We ran N12 on Pd2PtAg (P4/mmm) and found that its mean density of states in a window of roughly ±0.2 eV centred on EF is 1.439 states/eV per atom, its mean Fermi speed is 2.451 10⁵ m/s, its Hill-averaged shear modulus GH is 54.62 GPa, its modulus of elasticity (Hill average) is 148.2 GPa, its C11 is 283.6 GPa and its C12 is 92.51 GPa.